Crystal, Symmetry, Case, Method, Result
In2TeS, R3m, "sheet, 1 layer", HSE06+D3, calculated minimum direct band gap 1.626 eV
LiMnPO₅, P-1, "germanium at the phosphorus position (GeP), 1/4 substitution", PBEsol+DMFT, largest paramagnetic-state d-shell local moment at long times 2.849 Bohr magnetons; largest instantaneous d-electron local moment 3.072 Bohr magnetons
BaAl₂Te₄, P4/nbm, "(100) facet, 12.7 Å thick layer", LDA, electron affinity 3.9 eV
La₈P₄Se₃, C2/m, -, PET-OMat-S (machine-learned potential), volume per atom 30 Å^3/atom